BiMo2O10 in #11 by HSE06 -> calculated E_gap 3.2 eV
VPd3Te4 in #215 by r2SCAN+rVV10 -> L* (CIELAB colour) 69, CIELAB red-green coordinate a* -1, colour coordinate b* 2, CIELAB chroma C* 2
BiCoFeO5 in Pbam by r2SCAN+U -> mean atoms-in-molecules (AIM) basin volume for Bi 15.3 Å³, mean atoms-in-molecules (AIM) basin volume for Co 7.0 Å³, mean atoms-in-molecules (AIM) basin volume for Fe 8.5 Å³, mean atoms-in-molecules (AIM) basin volume for O 11.7 Å³
Fe8TaZrHf2 in #156 by r2SCAN -> magnetization M 1.3 μB per atom